| crystal | space group | case | functional | result |
|---|---|---|---|---|
| altaite (lead monotelluride) | - | +2% biaxial strain in (001), no Poisson relaxation | GFN1-xTB (tight binding) | energy relative to the unstrained cell 21.78 meV/atom; mean in-plane stress, positive in tension 5.466 GPa |
| ordered InP0.5As0.5 | No. 115 | uniaxial strain ∥ [001]: -2% | LDA | volume 26.1 Å³/atom |